Simulation summary

harmonic transition-state theory on RPBE//rev-vdW-DF2 predicts that the reaction Ir(cyclo[CH2CH2CHCHCH2CHCHCH])(MeCp)* → Ir(MeCp)* + cyclo[CH2CH2CHCHCH2CHCHCH]* on Ir(100) (remark: close to its periodic image, so may depend on the cell's size; DFT didn't follow the whole path) has a log10 of the backward rate constant in site⁻¹ s⁻¹ at 300 °C and unit coverages of -13.0.